Compound  System  Functional  Remark  Result
silicon (100) surface in the 2×1 reconstruction with one chlorine atom at each end of every dimer  etch step (*Si)2(*SiCl)SiCl + H2O(g) + H2O(g) → (*Si)2(*SiCl)Si(OH) + HCl(g) + H2O(g) (H2O replacing Cl, with a second H2O as the proton's relay), 1.18 nm² cell  HSE06-D3(BJ)//r2SCAN+rVV10 with a ωB97M-V cluster correction  not checked against measurements  energy of co-adsorption of both molecules prior to reaction (exothermic negative) -0.40 eV; overall reaction energy (isolated reactants to isolated products) 0.16 eV; reaction energy from separated reactants to adsorbed products -0.51 eV; energy cost of releasing both volatile products from the surface into the gas phase 0.66 eV
hydroxylated (101) surface of α-cristobalite SiO₂, 4.9 OH nm⁻², all single silanols  reaction O-Si(nPr)(OMe)2* + H2O + H2O → O-Si(nPr)(OH)(OMe)* + MeOH + H2O (co-reactant's ligand exchange; following O-H* + Si(nPr)(OMe)3 → O-Si(nPr)(OMe)2* + MeOH; the grafted Si is bonded to one O of the surface), 1.63 nm² cell  ωB97M-V//r2SCAN+rVV10 with a CCSD(T) cluster correction  not checked against measurements  binding energy of both co-adsorbed molecules before reaction, negative if bound -1.11 eV; reaction energy ΔE, separated reactants → separated products 0.10 eV; reaction energy from separated reactants to adsorbed products, before desorption -0.89 eV; energy cost of releasing both volatile products from the surface into the gas phase 1.00 eV